Relaxed structures from a DFT study of Ga on Si's site near the interface of SiO2 on the polar faces of GaN

They can include metastable forms and reference structures, such as a clean host or a free molecule. Learned potentials proposed many of the starting structures, and made any amorphous part.

A periodic cell (Ga80H6N75O73Si32, charge +1), relaxed in r2SCAN:
266
Lattice="11.4786 0 0 -0.4415 11.4701 0 0.483 -0.349 25.1699" pbc="T T T"
N 8.554 7.252 0.537
N 9.486 4.165 0.585
N 2.442 8.854 0.63
N 6.332 4.931 0.704
N 3.226 5.758 0.737
N 5.503 7.955 0.703
N 4.628 11.124 0.727
N 1.994 0.447 0.77
N 7.267 1.917 0.84
N 1.068 3.434 0.841
N 10.808 9.563 0.828
N 10.403 1.119 0.853
N 0.132 6.501 0.875
N 7.74 10.319 0.867
N 4.182 2.717 1.002
Ga 8.135 5.431 1.251
Ga 1.935 7.135 1.345
Ga 4.168 9.342 1.329
Ga 1.141 10.089 1.339
Ga 6.802 0.12 1.414
Ga 9.07 2.398 1.362
Ga 11.174 4.682 1.392
Ga 5.03 6.19 1.403
Ga 10.276 7.796 1.379
Ga 7.244 8.522 1.4
Ga 3.768 0.88 1.462
Ga 0.644 1.644 1.468
Ga 5.964 3.202 1.47
Ga 2.811 3.988 1.454
Ga 9.498 10.854 1.49
N 8.124 5.496 3.23
N 9.013 2.437 3.327
N 11.196 4.72 3.326
N 5.024 6.248 3.325
N 1.926 7.045 3.303
N 10.289 7.798 3.325
N 7.234 8.528 3.325
N 4.166 9.311 3.3
N 1.069 10.088 3.3
N 6.807 0.131 3.362
N 3.721 0.896 3.395
N 0.635 1.67 3.391
N 5.932 3.201 3.392
N 2.813 3.983 3.378
N 9.459 10.842 3.411
Ga 1.948 0.383 4.011
Ga 10.336 1.171 4.014
Ga 7.252 1.915 4
Ga 4.147 2.699 4.015
Ga 1.048 3.461 4.008
Ga 9.422 4.226 3.967
Ga 6.371 4.994 3.981
Ga 3.251 5.77 3.984
Ga 0.156 6.521 3.958
Ga 8.548 7.255 3.986
Ga 5.462 8.035 3.985
Ga 2.392 8.827 3.969
Ga 10.794 9.567 3.995
Ga 7.683 10.321 4.001
Ga 4.604 11.085 4.009
N 1.925 0.39 5.948
N 7.216 1.926 5.935
N 1.031 3.462 5.933
N 9.406 4.245 5.91
N 6.346 5.007 5.923
N 3.264 5.769 5.918
N 0.159 6.521 5.909
N 8.538 7.273 5.93
N 5.464 8.046 5.933
N 2.382 8.836 5.921
N 10.785 9.568 5.933
N 7.673 10.326 5.944
N 10.322 1.17 5.96
N 4.121 2.706 5.957
N 4.585 11.097 5.955
Ga 1.94 7.044 6.537
Ga 6.797 0.14 6.587
Ga 3.687 0.905 6.573
Ga 0.622 1.679 6.593
Ga 8.977 2.455 6.553
Ga 5.901 3.224 6.569
Ga 2.783 3.999 6.574
Ga 11.18 4.73 6.555
Ga 8.089 5.504 6.618
Ga 5.022 6.268 6.601
Ga 10.304 7.797 6.567
Ga 7.224 8.551 6.605
Ga 4.147 9.314 6.602
Ga 1.052 10.089 6.615
Ga 9.449 10.832 6.572
N 6.791 0.148 8.534
N 3.664 0.912 8.515
N 0.627 1.679 8.544
N 8.948 2.461 8.476
N 5.871 3.239 8.509
N 2.738 4.02 8.507
N 11.162 4.721 8.493
N 1.951 7.053 8.458
N 10.287 7.804 8.51
N 9.459 10.824 8.512
N 8.056 5.51 8.574
N 5.014 6.277 8.553
N 7.223 8.564 8.558
N 4.152 9.32 8.563
N 1.041 10.099 8.581
Ga 10.29 1.182 9.048
Ga 0.181 6.528 9.032
Ga 7.187 1.957 9.145
Ga 4.072 2.738 9.07
Ga 4.567 11.14 9.134
Ga 1.931 0.407 9.25
Ga 0.998 3.472 9.21
Ga 9.396 4.225 9.16
Ga 3.238 5.78 9.2
Ga 8.536 7.288 9.22
Ga 5.482 8.034 9.232
Ga 2.362 8.801 9.172
Ga 10.765 9.551 9.232
Ga 7.698 10.35 9.189
Ga 6.283 4.993 9.267
N 10.247 1.199 10.924
N 3.994 2.775 10.945
N 0.235 6.535 10.897
N 7.134 1.971 11.086
N 9.367 4.217 11.099
N 3.239 5.782 11.117
N 2.394 8.812 11.117
N 7.752 10.381 11.13
N 4.541 11.17 11.101
N 0.912 3.452 11.231
N 8.522 7.279 11.187
N 5.496 8.065 11.242
N 10.792 9.498 11.249
N 1.937 0.421 11.309
N 6.216 4.976 11.278
Ga 4.148 9.365 11.509
Ga 11.112 4.864 11.644
Ga 6.806 0.173 11.701
Ga 3.762 1.064 11.75
Ga 0.449 1.596 11.713
Ga 8.926 2.426 11.693
Ga 5.726 3.135 11.728
Ga 10.357 7.611 11.7
Ga 9.543 10.916 11.714
Ga 2.736 4.016 11.803
Ga 8.021 5.465 11.787
Ga 1.909 7.012 11.815
Ga 7.282 8.626 11.893
Ga 1.092 10.04 11.916
Ga 4.91 6.296 12
O 10.608 6.08 13.087
O 10.891 0.294 13.235
O 4.881 2.057 13.189
H 2.769 3.956 13.324
H 1.7 6.918 13.32
O 8.87 1.97 13.444
O 6.133 11.245 13.415
O 8.148 5.344 13.579
O 7.413 8.92 13.688
O 1.355 9.698 13.657
O 4.712 6.511 13.815
Si 9.75 0.912 14.284
Si 9.57 5.609 14.267
Si 7.011 10.325 14.399
Si 4.923 2.439 14.791
O 8.393 11.133 14.792
O 5.984 3.682 14.875
O 10.101 4.258 14.949
O 3.46 10.648 14.866
Si 2.268 9.525 14.957
O 3.001 8.089 15.078
Si 3.835 6.704 15.165
O 3.457 2.881 15.307
O 2.767 5.465 15.292
O 9.566 6.837 15.322
O 10.5 1.681 15.493
O 5.42 1.192 15.673
O 0.928 3.476 15.652
O 5.989 10.18 15.663
Si 10.836 3.208 15.928
Si 2.439 3.999 15.891
Si 4.658 11.081 15.884
O 7.272 5.88 16.045
Si 6.7 4.347 16.174
O 1.375 9.774 16.272
Si 8.424 6.979 16.446
O 4.681 6.768 16.591
O 8.057 8.551 16.632
O 7.849 3.337 16.687
O 10.273 10.048 16.75
O 5.556 4.435 17.327
Si 0.249 9.683 17.396
Si 8.829 9.743 17.429
O 4.113 10.873 17.388
O 10.298 3.385 17.467
O 2.578 4.091 17.477
O 7.838 11.005 17.642
Si 5.159 5.908 17.903
O 8.99 6.528 17.895
Si 8.763 3.229 18.029
O 0.155 8.157 17.99
O 0.629 10.772 18.551
O 8.515 1.838 18.795
O 6.482 6.404 18.762
Si 4.677 0.037 18.865
Si 7.804 0.397 18.944
Si 2.561 4.9 18.852
O 3.745 1.369 19
O 3.934 5.768 18.955
O 1.273 5.878 18.997
O 9.24 9.312 18.952
O 6.211 0.511 19.076
O 8.294 4.373 19.091
Si 8.037 5.974 19.079
Si 0.799 7.404 19.27
O 2.119 8.264 19.593
O 2.504 3.719 19.945
O 3.796 10.351 19.919
Si 0.972 -0.173 20.087
Si 2.902 2.162 20.145
O 1.504 1.341 20.298
Si 9.212 10.181 20.324
O 7.893 11.108 20.291
O 8.554 6.596 20.485
O 11.178 7.324 20.515
O 10.461 11.183 20.543
Si 2.682 9.384 20.622
O 1.417 10.328 21.027
Si 9.717 7.455 21.21
O 3.871 2.24 21.427
O 9.251 8.992 21.421
O 3.18 8.571 21.881
O 5.57 0.74 22.776
Si 4.635 2.022 22.806
O 9.788 6.902 22.786
O 11.223 4.124 23.154
O 5.426 3.353 23.363
O 1.173 0.36 23.535
O 8.537 4.239 23.472
Ga 1.016 5.335 23.455
O 2.607 4.385 23.581
O 5.171 8.757 23.628
O 9.845 1.973 23.672
O 4.953 6.139 23.693
O 7.221 6.38 23.661
O 2.467 6.8 23.747
Ga 3.148 8.611 23.677
O 7.953 8.525 23.849
O 3.157 10.515 23.754
O 9.747 10.451 23.802
O 7.088 10.988 23.814
O 3.435 1.657 23.904
Si 9.919 3.554 23.918
Ga 6.791 4.405 23.925
Ga 5.25 10.785 23.883
Si 8.717 7.076 23.969
Ga 10.951 0.612 24.058
Si 5.942 7.418 24.122
Si 2.62 0.276 24.176
Si 3.504 5.593 24.163
Si 8.276 10.076 24.266
O 11.576 6.37 24.677
H 7.744 1.504 24.986
H 1.65 3.063 24.992
H 11.191 9.277 24.981
H 4.624 2.381 25.157

A periodic cell (Ga80H6N75O73Si32, charge -1), relaxed in r2SCAN:
266
Lattice="11.4786 0 0 -0.4415 11.4701 0 0.483 -0.349 25.1699" pbc="T T T"
H 4.139 2.699 0.011
N 8.479 7.227 0.495
N 2.382 8.805 0.624
N 9.407 4.194 0.713
N 5.448 8.017 0.747
N 4.608 11.139 0.698
N 1.941 0.472 0.817
N 6.273 4.9 0.762
N 3.233 5.722 0.764
N 0.141 6.489 0.756
N 10.775 9.556 0.82
N 10.345 1.178 0.892
N 7.229 1.939 0.91
N 1.034 3.469 0.861
N 7.749 10.365 0.853
N 4.146 2.718 1.031
Ga 8.047 5.46 1.267
Ga 1.903 7.074 1.348
Ga 10.305 7.815 1.262
Ga 7.242 8.563 1.348
Ga 4.098 9.357 1.314
Ga 1.039 10.065 1.266
Ga 6.798 0.125 1.412
Ga 3.727 0.879 1.434
Ga 9.019 2.422 1.431
Ga 11.146 4.744 1.386
Ga 5.018 6.206 1.409
Ga 9.552 10.829 1.435
Ga 0.6 1.676 1.477
Ga 5.915 3.197 1.536
Ga 2.786 3.982 1.474
N 11.171 4.721 3.341
N 8.081 5.502 3.267
N 5.006 6.258 3.348
N 1.917 7.036 3.321
N 10.273 7.76 3.286
N 7.22 8.539 3.304
N 4.136 9.323 3.301
N 1.066 10.086 3.306
N 6.781 0.129 3.375
N 3.701 0.895 3.395
N 0.609 1.677 3.415
N 8.979 2.442 3.392
N 2.787 3.979 3.406
N 9.44 10.852 3.409
N 5.896 3.198 3.458
Ga 0.134 6.521 3.936
Ga 10.776 9.549 3.91
Ga 1.925 0.371 3.986
Ga 10.313 1.162 4.01
Ga 7.222 1.907 4.019
Ga 4.111 2.686 4.026
Ga 1.016 3.464 4.008
Ga 9.395 4.242 3.966
Ga 6.343 5.001 3.994
Ga 3.236 5.77 3.984
Ga 8.537 7.263 3.954
Ga 5.45 8.051 3.955
Ga 2.367 8.829 3.95
Ga 7.677 10.324 3.973
Ga 4.578 11.086 3.998
N 1.911 0.385 5.948
N 1.013 3.46 5.947
N 9.389 4.245 5.926
N 6.326 5.003 5.947
N 3.251 5.761 5.93
N 0.145 6.516 5.913
N 8.522 7.274 5.925
N 5.45 8.046 5.929
N 2.371 8.827 5.926
N 10.768 9.557 5.902
N 7.657 10.322 5.941
N 10.307 1.165 5.974
N 7.197 1.918 5.962
N 4.099 2.697 5.979
N 4.569 11.093 5.962
Ga 8.964 2.451 6.543
Ga 11.164 4.729 6.546
Ga 1.925 7.039 6.523
Ga 10.29 7.797 6.54
Ga 9.441 10.817 6.541
Ga 6.782 0.128 6.579
Ga 3.668 0.894 6.568
Ga 0.609 1.671 6.578
Ga 5.881 3.217 6.567
Ga 2.765 3.994 6.57
Ga 8.075 5.508 6.605
Ga 5.007 6.27 6.591
Ga 7.211 8.548 6.584
Ga 4.132 9.308 6.588
Ga 1.029 10.079 6.579
N 6.783 0.136 8.54
N 3.656 0.899 8.523
N 0.619 1.668 8.542
N 8.938 2.452 8.477
N 5.86 3.228 8.519
N 2.729 4.01 8.514
N 11.153 4.712 8.495
N 1.943 7.042 8.456
N 10.277 7.796 8.503
N 9.451 10.81 8.502
N 8.047 5.503 8.575
N 5.004 6.269 8.557
N 7.213 8.554 8.555
N 4.143 9.31 8.568
N 1.03 10.088 8.569
Ga 10.282 1.169 9.026
Ga 0.172 6.519 9.013
Ga 7.181 1.946 9.135
Ga 4.062 2.727 9.065
Ga 9.387 4.216 9.145
Ga 4.56 11.129 9.127
Ga 1.919 0.393 9.233
Ga 0.989 3.459 9.198
Ga 3.228 5.771 9.192
Ga 8.529 7.28 9.205
Ga 5.475 8.024 9.22
Ga 2.349 8.793 9.154
Ga 10.758 9.541 9.21
Ga 7.693 10.338 9.173
Ga 6.277 4.984 9.253
N 10.242 1.184 10.908
N 3.991 2.761 10.947
N 0.232 6.521 10.883
N 7.134 1.956 11.085
N 9.364 4.203 11.089
N 3.236 5.767 11.116
N 2.385 8.798 11.109
N 7.751 10.365 11.123
N 4.542 11.153 11.108
N 0.908 3.434 11.228
N 8.52 7.265 11.185
N 5.493 8.049 11.245
N 10.794 9.486 11.25
N 1.935 0.405 11.302
N 6.218 4.96 11.273
Ga 4.14 9.345 11.49
Ga 11.112 4.846 11.623
Ga 6.807 0.158 11.694
Ga 3.756 1.047 11.736
Ga 0.444 1.577 11.707
Ga 8.927 2.412 11.678
Ga 5.726 3.12 11.718
Ga 10.356 7.599 11.679
Ga 9.545 10.905 11.691
Ga 2.73 4 11.799
Ga 8.022 5.449 11.778
Ga 1.902 6.998 11.8
Ga 7.281 8.613 11.885
Ga 1.095 10.029 11.915
Ga 4.913 6.272 11.986
O 10.625 6.051 13.076
O 10.938 0.31 13.21
O 4.89 2.042 13.187
H 2.754 3.942 13.322
H 1.69 6.914 13.307
O 8.912 1.973 13.439
O 6.188 11.27 13.425
O 8.169 5.311 13.572
O 7.42 8.913 13.682
O 1.395 9.716 13.664
O 4.753 6.41 13.813
Si 9.796 0.911 14.265
Si 9.592 5.582 14.255
Si 7.058 10.328 14.393
Si 4.948 2.427 14.784
O 8.464 11.11 14.761
O 6.02 3.662 14.858
Si 2.332 9.498 14.94
O 3.518 10.629 14.863
O 10.127 4.24 14.954
O 3.083 8.066 14.982
Si 3.875 6.666 15.149
O 3.485 2.877 15.303
O 2.782 5.453 15.324
O 9.596 6.816 15.302
O 10.538 1.667 15.487
O 5.445 1.187 15.677
O 0.954 3.467 15.668
O 6.055 10.197 15.673
Si 10.863 3.194 15.935
Si 2.469 3.98 15.917
Si 4.705 11.073 15.891
O 7.301 5.875 16.021
Si 6.732 4.34 16.152
O 1.48 9.664 16.289
Si 8.464 6.961 16.436
O 4.71 6.762 16.576
O 8.138 8.541 16.63
O 7.88 3.335 16.676
O 10.41 9.965 16.773
O 5.58 4.426 17.295
Si 0.38 9.601 17.446
Si 8.953 9.701 17.441
O 4.158 10.842 17.383
O 10.317 3.363 17.47
O 2.616 4.029 17.5
O 8.002 10.995 17.631
Si 5.184 5.894 17.887
O 9.026 6.487 17.875
Si 8.779 3.218 18.031
O 0.283 8.092 18.07
O 0.793 10.72 18.558
O 6.512 6.399 18.72
O 8.52 1.828 18.789
Si 4.773 -0.094 18.9
Si 7.916 0.338 18.948
Si 2.626 4.817 18.895
O 3.971 5.736 18.938
O 1.314 5.759 19.044
O 9.337 9.265 18.96
O 6.325 0.33 19.072
O 3.919 1.276 19.1
O 8.308 4.363 19.086
Si 8.059 5.968 19.07
Si 0.856 7.287 19.367
O 2.191 8.086 19.75
O 3.867 10.169 19.866
O 2.675 3.626 19.968
Si 1.135 -0.245 20.111
Si 3.096 2.089 20.248
Si 9.354 10.145 20.334
O 8.048 11.092 20.291
O 1.7 1.25 20.374
O 8.543 6.618 20.458
O 11.174 7.189 20.534
O 10.606 11.15 20.501
Si 2.8 9.255 20.708
O 1.521 10.214 21.044
Si 9.73 7.391 21.25
O 9.394 8.967 21.425
O 4.083 2.24 21.517
O 3.374 8.515 21.977
O 5.266 0.096 22.434
Si 4.849 1.601 22.785
O 9.651 6.818 22.797
O 6.135 2.324 23.478
O 4.919 4.52 23.536
O 11.066 4.615 23.529
O 1.036 7.712 23.479
O 5.507 9.008 23.549
O 9.846 2.235 23.633
O 2.322 5.166 23.56
O 1.155 0.999 23.665
O 8.397 4.45 23.654
O 6.945 6.582 23.656
Ga 2.813 8.56 23.702
O 2.442 10.343 23.723
O 9.827 10.671 23.724
O 8.197 8.653 23.811
O 7.713 -0.247 23.857
O 3.662 1.43 23.936
O 4.253 6.947 23.891
Si 8.518 7.078 23.936
H 0.397 8.339 23.867
Ga 5.508 10.77 23.88
Ga 6.624 4.053 23.976
Ga 0.729 5.916 23.991
Ga 10.897 0.845 24.09
Si 9.817 3.771 24.06
Si 2.49 0.316 24.21
Si 3.768 5.395 24.152
Si 5.745 7.593 24.164
Si 8.407 10.184 24.246
H 1.544 3.079 25.007
H 7.675 1.548 25.053

A periodic cell (Ga80H6N75O73Si32, charge -1), relaxed in r2SCAN:
266
Lattice="11.4786 0 0 -0.4415 11.4701 0 0.483 -0.349 25.1699" pbc="T T T"
N 8.457 7.185 0.511
N 2.296 8.831 0.589
N 4.592 11.113 0.617
N 9.365 4.168 0.728
N 3.221 5.737 0.748
N 0.111 6.478 0.731
N 5.407 8.007 0.725
N 1.884 0.47 0.84
N 6.243 4.881 0.774
N 10.672 9.588 0.839
N 10.296 1.176 0.923
N 7.186 1.917 0.92
N 0.995 3.471 0.882
N 7.708 10.347 0.853
N 4.098 2.72 0.985
Ga 10.286 7.808 1.21
Ga 8.013 5.438 1.289
Ga 1.86 7.073 1.306
Ga 7.203 8.522 1.344
Ga 4.04 9.341 1.258
Ga 0.953 10.071 1.261
Ga 6.742 0.106 1.413
Ga 3.696 0.873 1.358
Ga 11.112 4.756 1.376
Ga 4.987 6.203 1.401
Ga 0.568 1.692 1.515
Ga 8.963 2.423 1.47
Ga 5.866 3.183 1.54
Ga 2.751 4 1.452
Ga 9.488 10.839 1.523
N 3.671 0.888 3.347
N 11.135 4.717 3.341
N 8.049 5.491 3.279
N 4.98 6.252 3.343
N 1.888 7.031 3.298
N 10.243 7.758 3.272
N 7.187 8.531 3.297
N 4.097 9.317 3.263
N 1.019 10.081 3.304
N 6.742 0.117 3.367
N 0.571 1.674 3.437
N 8.941 2.435 3.415
N 2.759 3.974 3.39
N 5.86 3.187 3.456
N 9.392 10.855 3.456
Ga 0.105 6.521 3.918
Ga 8.513 7.258 3.947
Ga 5.41 8.048 3.94
Ga 2.331 8.821 3.927
Ga 10.74 9.534 3.917
Ga 1.901 0.363 3.971
Ga 10.28 1.165 4.043
Ga 7.181 1.896 4.025
Ga 4.072 2.673 4.011
Ga 0.989 3.471 4.005
Ga 9.368 4.24 3.977
Ga 6.308 4.994 3.994
Ga 3.205 5.768 3.968
Ga 7.627 10.31 3.989
Ga 4.531 11.077 3.978
N 1.889 0.381 5.937
N 0.991 3.457 5.943
N 9.364 4.239 5.932
N 6.3 4.995 5.946
N 3.226 5.755 5.918
N 0.12 6.513 5.903
N 8.496 7.27 5.92
N 5.422 8.043 5.918
N 2.346 8.823 5.909
N 10.74 9.552 5.905
N 7.625 10.316 5.949
N 4.54 11.087 5.946
N 10.28 1.161 5.993
N 7.168 1.909 5.964
N 4.071 2.688 5.968
Ga 8.934 2.447 6.548
Ga 11.143 4.727 6.541
Ga 1.901 7.035 6.508
Ga 10.266 7.789 6.536
Ga 9.413 10.809 6.545
Ga 6.749 0.122 6.581
Ga 3.643 0.888 6.564
Ga 0.591 1.668 6.574
Ga 5.851 3.21 6.564
Ga 2.744 3.989 6.563
Ga 8.049 5.505 6.601
Ga 4.979 6.266 6.582
Ga 7.183 8.539 6.582
Ga 4.104 9.304 6.578
Ga 1.006 10.074 6.569
N 1.928 7.038 8.443
N 6.761 0.131 8.542
N 3.64 0.894 8.521
N 0.603 1.662 8.537
N 8.917 2.447 8.479
N 5.84 3.221 8.515
N 2.713 4.004 8.508
N 11.137 4.706 8.49
N 10.258 7.791 8.501
N 9.431 10.804 8.504
N 8.029 5.501 8.571
N 4.986 6.265 8.551
N 7.194 8.548 8.553
N 4.125 9.307 8.56
N 1.012 10.084 8.56
Ga 10.264 1.165 9.02
Ga 0.157 6.515 9.001
Ga 7.162 1.942 9.137
Ga 4.044 2.722 9.066
Ga 9.37 4.213 9.137
Ga 2.331 8.788 9.143
Ga 4.542 11.123 9.131
Ga 1.902 0.388 9.228
Ga 0.973 3.452 9.193
Ga 6.261 4.978 9.245
Ga 3.21 5.766 9.183
Ga 8.511 7.276 9.204
Ga 5.457 8.02 9.214
Ga 10.743 9.536 9.206
Ga 7.673 10.333 9.172
N 10.23 1.179 10.901
N 0.226 6.518 10.869
N 3.982 2.757 10.951
N 7.125 1.953 11.087
N 9.356 4.201 11.078
N 3.225 5.761 11.11
N 2.372 8.793 11.096
N 7.74 10.361 11.123
N 4.533 11.146 11.119
N 0.899 3.425 11.221
N 8.509 7.263 11.186
N 5.483 8.047 11.24
N 1.926 0.403 11.289
N 6.215 4.953 11.262
N 10.788 9.483 11.254
Ga 4.125 9.336 11.487
Ga 11.106 4.839 11.605
Ga 6.799 0.156 11.698
Ga 3.743 1.043 11.734
Ga 0.432 1.569 11.711
Ga 8.921 2.412 11.672
Ga 5.718 3.117 11.722
Ga 10.35 7.592 11.67
Ga 9.537 10.903 11.682
Ga 2.717 3.995 11.799
Ga 8.017 5.444 11.773
Ga 1.892 6.995 11.791
Ga 7.272 8.612 11.889
Ga 1.093 10.03 11.91
Ga 4.911 6.263 11.963
O 10.638 6.042 13.056
O 10.972 0.334 13.192
O 4.891 2.055 13.197
H 2.731 3.939 13.324
H 1.681 6.929 13.3
O 6.665 -0.156 13.442
O 8.946 1.997 13.44
O 8.188 5.299 13.564
O 7.417 8.935 13.684
O 1.459 9.766 13.656
O 4.798 6.373 13.79
Si 9.611 5.582 14.241
Si 9.835 0.933 14.257
Si 7.089 10.357 14.398
O 8.514 11.119 14.745
Si 4.976 2.447 14.792
O 6.072 3.662 14.852
O 3.17 8.093 14.903
Si 2.399 9.515 14.922
O 3.57 10.658 14.889
O 10.155 4.255 14.962
Si 3.931 6.682 15.119
O 3.527 2.924 15.325
O 2.817 5.496 15.332
O 9.63 6.839 15.262
O 10.588 1.685 15.475
O 5.47 1.219 15.701
O 0.995 3.501 15.681
O 6.11 10.243 15.699
Si 10.905 3.212 15.935
Si 2.506 4.025 15.933
Si 4.75 11.103 15.922
O 7.369 5.864 16.012
Si 6.786 4.335 16.146
O 1.561 9.62 16.285
Si 8.522 6.962 16.421
O 4.788 6.8 16.53
O 8.186 8.539 16.634
O 7.917 3.32 16.69
O 10.499 9.882 16.783
O 5.628 4.454 17.28
Si 9.033 9.672 17.448
O 4.206 10.865 17.416
O 10.363 3.371 17.47
O 2.648 4.091 17.518
Si 0.486 9.617 17.465
O 8.126 10.999 17.638
Si 5.27 5.943 17.844
O 9.119 6.48 17.843
Si 8.829 3.224 18.038
O 0.504 8.179 18.228
O 0.855 10.836 18.481
O 6.604 6.443 18.663
O 8.595 1.834 18.809
Si 4.872 -0.119 18.945
Si 2.743 4.875 18.913
O 4.067 5.82 18.906
Si 8.016 0.332 18.952
Si 8.138 5.992 19.044
O 9.403 9.224 18.967
O 6.424 0.321 19.061
O 8.36 4.381 19.08
O 1.45 5.817 19.137
O 3.998 1.227 19.215
Si 0.987 7.323 19.53
O 4.03 10.099 19.886
Si 1.192 -0.124 20.026
O 2.889 3.685 19.976
O 2.274 8.079 20.122
O 1.653 1.416 20.253
Si 3.132 2.118 20.27
Si 9.441 10.115 20.328
O 8.14 11.073 20.294
O 8.588 6.664 20.425
O 10.69 11.13 20.474
O 11.211 7.141 20.56
Si 2.912 9.392 20.854
O 1.692 10.462 20.966
Si 9.784 7.364 21.277
O 9.505 8.962 21.449
O 3.987 2.182 21.636
O 5.41 0.066 22.338
O 3.427 8.982 22.294
Si 4.843 1.488 22.806
O 9.631 6.695 22.767
O 0.924 7.545 23.309
O 4.931 4.511 23.515
O 5.844 8.971 23.482
O 9.71 2.202 23.643
O 6.051 2.261 23.58
O 11.066 4.518 23.573
O 2.332 5.007 23.61
O 8.36 4.429 23.659
O 6.976 6.577 23.67
Ga 2.324 8.6 23.706
O 7.845 -0.26 23.778
O 1.132 1.289 23.761
O 4.265 6.935 23.829
O 8.459 8.61 23.815
O 1.547 10.281 23.779
Ga 5.604 10.71 23.794
O 9.929 10.669 23.761
O 3.701 1.06 23.936
Ga 0.741 5.881 23.907
Si 8.55 7.003 23.937
H 10.672 10.04 23.927
Ga 6.595 4.019 23.997
Si 9.772 3.752 24.078
Si 3.771 5.393 24.122
Si 5.735 7.559 24.127
Si 2.305 0.288 24.236
Ga 10.897 0.993 24.169
Si 8.408 10.111 24.286
H 1.497 3.074 25.027
H 7.648 1.547 25.064
H 4.649 2.39 25.139
